The reaction Ta(NMe2)5 → Ta(NMe2)4* + NMe2* (with one of the surface's OH pulled off it and onto the Ta, so that the unit has no bond to the surface; Ta(NMe2)5 = pentakis(dimethylamido)tantalum) on amorphous HfO₂ with 6.7 OH/nm² (lateral cell area 1.19 nm², under 10 Pa of gas) was studied in transition-state theory on optB88-vdW//r²SCAN+rVV10 (remark: r2SCAN+rVV10 missed its lab check on sticking probabilities; a lower, reacted state exists; one patch of a glass that a learned potential made; with estimated vibrations), where its log10 k_fwd (k_fwd in s⁻¹, adsorbed reactant) at 250 °C equals 2.5.
H_O (one H on an O site) in amorphous In-Ga-Zn oxide with In:Ga:Zn = 2:1:1 (site average) was studied in hybrid DFT (HSE06) (remark: a learned potential made the glass; not checked against measurements; leaves out levels buried in the valence band, so may be too shallow; some of its traps are shallow in r2SCAN, and may ionise in a larger cell), where its E_KS − E_CBM for the filled defect level, q = -1 equals -0.72 eV.
a substrate-free cubic CeO₂ film (Fm-3m fluorite phase, (100) orientation, 3 cation layers) (before adsorption) was studied in r²SCAN+rVV10 (remark: not checked against measurements), where its mean interplanar spacing of cation planes 1 and 2 over both film surfaces, indexed from each surface inwards equals 2.760 angstrom.
Within HISS, an Al–vacancy defect pair (Al_{Ga}–v_{O}) in InGaZnO₄ (space group P2/m, No. 10) (ordered-cation cell, O site, neighbours 2 Ga + 2 Zn, d_avg = 1.99 Å, M = 1 μB (q = +1), M = 0 μB (q = 0), metastable at q = +1) (remark: one charge is never the lowest (negative U); the pair isn't bound at some charges; such values missed their lab check) is found to have an E_opt (vertical), electron photoionization to the conduction band from charge 0 of 2.64 eV and a vertical luminescence energy for valence-band hole capture, initial defect charge 0 of 1.41 eV.
Within rev-vdW-DF2//r²SCAN+rVV10, the reaction Ru(C6H6)(chd) → Ru(C6H6)* + chd (Ru(C6H6)(chd) = (benzene)(1,3-cyclohexadiene)ruthenium) at a full inhibitor layer of bis(dimethylamino)dimethylsilane (bound by SiMe2(NMe2)2 + H* → SiC4H12N* + C2H7N; 2.1 per nm²) on amorphous SiO₂ with 4.1 OH/nm² (1.45 nm² periodic slab model) (remark: not checked against measurements; includes a rearrangement of the surface; one patch of a glass that a learned potential made; the slab has a lower form) is found to have a reaction energy from the separated reactants to the separated products of 3.60 eV.
Within r²SCAN+rVV10, the band of the antisymmetric deformation of SiH3 bonded to Si (2 modes per cell) at the reacting site after the step Si2H6(g) → Si2H5* + H* (at the two atoms of one dimer (bare Si and bare Si)) on Si(001)-(2×1):H surface (termination intact outside the sites involved) (slab model with a cell area of 2.4 nm²) (remark: the product may have lower forms) is found to have an intensity-weighted ⟨ν̃_harm⟩ of 936 cm-1 and a harmonic frequency with H replaced by D of 672 cm-1.
Within RPBE//r²SCAN+rVV10, the reaction CuCl2* + pyridine(g) → CuCl2(py)* (py = pyridine) at the added Cu atom (originally bonded to 3 Cu) on Cu(111) with an adatom (1.37 nm² cell) (remark: not checked against measurements; a state may be metastable) is found to have a ΔE of ligand uptake of 0.08 eV.
A Si atom (bonded to 1 O at 1.73 Å and 2 Si at 2.40 Å; 0.0 Å from the defect's centre; 0.2 Å into the Si from the Si/SiO2 interface at the channel's upper face) at a Si dangling bond (backed by two Si and one O) (charge -1; 0.2 Å into the Si from the Si/SiO2 interface at the channel's upper face) in a stack of lanthanum-doped HfO₂/SiO₂ on (001) silicon was studied in r²SCAN ΔSCF on HSE06 geometries (remark: atoms' shifts narrowly missed their lab check; one small model of the interface; the frozen core made Si's shifts 12% too large in test molecules), where its Si 2p binding energy shift with respect to the average in the interior of defect-free silicon equals -0.51 eV.